Computed values

compound & system & functional & adsorbate charge state from Bader charge analysis (net charge, electron gain negative) [e] & ΔΦ [eV] & absolute value of the Hirshfeld magnetic moment on the adsorbate [μ_B] \\
\hline
adsorbed NH2 on clean TaC(100) & molecularly adsorbed at 0.78 per nm² & r²SCAN+rVV10 & -0.53 & -0.15 & 0.00 \\